Computed values

r2SCAN meta-GGA predicts that MnPd3Au6 (space group P-1) has an atomic volume of 16.5 Å^3/atom.
r²SCAN+rVV10 gives BiIn₃Te₄ (space group I4/mmm) an atomic volume of 31.0 Å^3/atom.
r²SCAN+rVV10 gives Ge₂MnS₆Sr (space group C2/c) an atomic volume of 24.7 Å^3/atom.
r2SCAN meta-GGA gives B₂Ru₂Zn (space group Cmmm) an atomic volume of 10.5 Å^3/atom.